DFT results

Se4 Sn1 Ti1 [P2/m], isolated sheet, 1L by LDA => enthalpy of formation -0.66 eV atom⁻¹
Ba4 Hf1 O12 Ti1 Zr2 [I4mm] by rSCAN => enthalpy of formation -3.55 eV atom⁻¹
Br3 Ti1 [R-3], isolated sheet, 1L by MACE-MPA-0 (machine-learned potential) (remark: doubtful: it includes the strain energy of another functional's geometry) => enthalpy of formation -1.40 eV atom⁻¹
As1 Ga1 by PET-OMAD-S (machine-learned potential) => enthalpy of formation -0.31 eV atom⁻¹ [experiment: formation enthalpy = -17 kcal/mol (298 K)]
Cs3RbBa4I12 [Pm] by PET-MAD-S 1.6 (machine-learned potential) => enthalpy of formation -2.13 eV atom⁻¹
C1 Hf4 N5 Zr2 [Cm] by vdW-DF-C09 (remark: doubtful: it includes the strain energy of another functional's geometry) => enthalpy of formation -2.06 eV atom⁻¹
Al1 N1 by GGA-PBE (remark: doubtful: it includes the strain energy of another functional's geometry) => enthalpy of formation -1.34 eV atom⁻¹ [experiment: formation enthalpy = -1.648 eV/atom (298.15 K)]
Al3 As4 Ga3 P2 [Cm] by GGA-PBEsol (remark: doubtful: it includes the strain energy of another functional's geometry) => enthalpy of formation -0.40 eV atom⁻¹
Ge1 S2 Sc2 Se2 [Imm2] by PET-OMAD-S (machine-learned potential) => enthalpy of formation -1.31 eV atom⁻¹
Ga3 O7 P1 [R3m] by GGA-PBE (remark: doubtful: it includes the strain energy of another functional's geometry) => enthalpy of formation -1.86 eV atom⁻¹
Hg6 Se1 Te5 [Cm] by PBE+D3 (remark: doubtful: it includes the strain energy of another functional's geometry) => enthalpy of formation -0.10 eV atom⁻¹
Ag2 K2 Te4 Ti1 [P4_2/mcm] by r²SCAN => enthalpy of formation -0.83 eV atom⁻¹
Cd3 Mg1 O4 [Pm] by MACE-MPA-0+D3(BJ) (machine-learned potential) => enthalpy of formation -1.55 eV atom⁻¹
ferroelectric LiTaO3 [R3c] by WC => enthalpy of formation -2.93 eV atom⁻¹ [experiment: formation enthalpy = -1419.2 kJ/mol (hexagonal, 298 K)]
Cl1 La5 Sn3 [P6_3/mcm] by r2SCAN+rVV10 (remark: doubtful: it includes the strain energy of another functional's geometry) => enthalpy of formation -1.25 eV atom⁻¹
Ge1 Si7 Sn2 [Cm] by GGA-PBE => enthalpy of formation 0.09 eV atom⁻¹
Ge2 O8 Si1 Sn1 [C2] by GGA-PBE => enthalpy of formation -1.83 eV atom⁻¹
La2FeAlO6 [R-3] by GGA-PBE (remark: not the ground state) => enthalpy of formation -2.80 eV atom⁻¹
B1 Co2 [I4/mcm] by SevenNet-l3i5 (machine-learned potential) => enthalpy of formation -0.28 eV atom⁻¹
Mo1 S2 Se2 W1 [Pm] by PET-OMAD-S+D3(BJ) (machine-learned potential) => enthalpy of formation -0.85 eV atom⁻¹
Ge9Si [R3m] by PET-OMat-S (machine-learned potential) => enthalpy of formation 0.01 eV atom⁻¹
La7Sc [P-6m2] by LDA (remark: doubtful: it includes the strain energy of another functional's geometry) => enthalpy of formation 0.11 eV atom⁻¹
Au1 Pt1 Ti2 [P4/mmm] by GGA-PBEsol => enthalpy of formation -0.66 eV atom⁻¹
Sb2 Sn1 Te4 [R-3m], isolated sheet, 1L by TPSS (remark: doubtful: it includes the strain energy of another functional's geometry) => enthalpy of formation -0.18 eV atom⁻¹
Mo4S6TeSe, sheet by PET-OMat-S (machine-learned potential) => enthalpy of formation -0.79 eV atom⁻¹
Pd2Ni5IrSi8 [Cm] by GGA-PBE (remark: doubtful: it includes the strain energy of another functional's geometry) => enthalpy of formation -0.49 eV atom⁻¹
Ge2 N4 Sn1 [R3m] by PET-OMat-S (machine-learned potential) => enthalpy of formation 0.11 eV atom⁻¹
CdI2-type MgI2, isolated sheet, 1L by PBE+D3(BJ) => enthalpy of formation -1.33 eV atom⁻¹
O4 Pb1 Zr1 [I4_1/amd] by SevenNet-l3i5 (machine-learned potential) => enthalpy of formation -1.91 eV atom⁻¹
S1 Sb2 Se1 Te1 [R3m] by LDA (remark: doubtful: it includes the strain energy of another functional's geometry) => enthalpy of formation -0.23 eV atom⁻¹
Sr4Se3S [Pm-3m] by r²SCAN => enthalpy of formation -2.39 eV atom⁻¹
Ga4SeS2Te3 [Cm] by SevenNet-0 (machine-learned potential) (remark: doubtful: it includes the strain energy of another functional's geometry) => enthalpy of formation -0.22 eV atom⁻¹